Computed values

formula, symmetry, case, method, remark, total magnetization of the cell [μB], maximum spin magnetic moment on a single atom [μB]
tetragonal Ba₃Sc₂Cu₂O₅S₂, I4/mmm, "Pd incorporated on the Cu sublattice, 1 of 4 replaced", HSEsol, doubtful, 0.000, 0.000
Ca2MgO3, P-3m1, "Ga substituting for Mg, 1 in 4", r²SCAN, -, 1, 0.317